At the transition-state theory with Eckart tunneling on PW6B95-D3(BJ)//ωB97X-D3(BJ) level, the gas-phase addition WO2Cl2 + SiH3N(CH3)2 → WO(N(CH3)2)(SiH3O)Cl2 (remark: not checked against measurements; overstated, as the saddle lies below the reactants; may be far slower at low pressure) shows a log10 of the high-pressure-limit rate constant (cm³ molecule⁻¹ s⁻¹) at 100 °C of -14.6, a log10 of the high-pressure-limit rate constant (cm³ molecule⁻¹ s⁻¹) at 200 °C of -15.0, a log10 of the high-pressure-limit rate constant (cm³ molecule⁻¹ s⁻¹) at 300 °C of -15.3 and a log10 of the high-pressure-limit rate constant (cm³ molecule⁻¹ s⁻¹) at 400 °C of -15.4.
At the transition-state theory with Eckart tunneling on PW6B95-D3(BJ)//ωB97X-D3(BJ) level, the gas-phase protolysis MoO2(acac)2 + (CH3)3CNH2 → MoO2((CH3)3CNH)(acac) + Hacac (Hacac: acetylacetone (enol), acac: acetylacetonate) (remark: the same calculation in ωB97M-V missed its lab check on rates) shows a log10 of the high-pressure-limit rate constant (cm³ molecule⁻¹ s⁻¹) at 100 °C of -19.2, a log10 of the high-pressure-limit rate constant (cm³ molecule⁻¹ s⁻¹) at 200 °C of -18.6, a log10 of the high-pressure-limit rate constant (cm³ molecule⁻¹ s⁻¹) at 300 °C of -18.2 and a log10 of the high-pressure-limit rate constant (cm³ molecule⁻¹ s⁻¹) at 400 °C of -17.9.
According to transition-state theory with Eckart tunneling on PW6B95-D3(BJ)//ωB97X-D3(BJ), the homogeneous gas reaction MoOCl4 + H2S → Mo(OH)(SH)Cl4 (addition route) (remark: not checked against measurements; may be far slower at low pressure) has a log10 of the high-pressure-limit rate constant (cm³ molecule⁻¹ s⁻¹) at 100 °C of -30.4, a log10 of the high-pressure-limit rate constant (cm³ molecule⁻¹ s⁻¹) at 200 °C of -26.9, a log10 of the high-pressure-limit rate constant (cm³ molecule⁻¹ s⁻¹) at 300 °C of -24.5 and a log10 of the high-pressure-limit rate constant (cm³ molecule⁻¹ s⁻¹) at 400 °C of -22.8.
According to transition-state theory with Eckart tunneling on PBE0-D3(BJ)//ωB97X-D3(BJ), the gas-phase abstraction Ru(CH2CHCHCH2)(PhEt) + NH2 → Ru(cyclo[C(CH2CH2)CHCHCHCHCH])(CH2CHCHCH2) + NH3 (PhEt: ethylbenzene) (remark: not checked against measurements) has a log10 of the high-pressure-limit rate constant (cm³ molecule⁻¹ s⁻¹) at 100 °C of -15.9, a log10 of the high-pressure-limit rate constant (cm³ molecule⁻¹ s⁻¹) at 200 °C of -15.6, a log10 of the high-pressure-limit rate constant (cm³ molecule⁻¹ s⁻¹) at 300 °C of -15.3 and a log10 of the high-pressure-limit rate constant (cm³ molecule⁻¹ s⁻¹) at 400 °C of -15.0.